| Crystal | Symmetry | Functional | ε$_2$^inter(0.5 eV) | ε$_2$^inter(0.75 eV) | ε$_2$^inter(1 eV) | ε$_2$^inter(1.25 eV) | ε$_2$^inter(1.5 eV) | ε$_2$^inter(2 eV) |
|---|---|---|---|---|---|---|---|---|
| Au$_4$Sb | I4/m | r²SCAN | 79 | 68 | 60 | 49 | 37 | 23 |